Computed values

With PET-OMat-S (machine-learned potential), we obtain for Y2Ru3Li intermetallic [R-3m, #166] a lowest optical phonon at the zone centre (negative if imaginary) of 74.65 cm⁻¹.

With DFT (r2SCAN), we obtain for ordered Y2Hf0.5Zr1.5O7 [R-3m, #166] (+1.5% biaxial strain parallel to (0001)) a volume of 13.3 Å³ per atom.